Ta3Nb2VAs3P3 in C2, ε_[001] = +4.5%, uniaxial
functional: PBEsol
volume: 16.3 Å³ per atom

CdHg3MgSe5 in C2221
functional: PBEsol
volume: 28.3 Å³ per atom

RhCu2 in Cmcm
functional: PBEsol
volume: 12.2 Å³ per atom

MnNiSn in Cmcm
functional: HSE06
volume: 15.8 Å³ per atom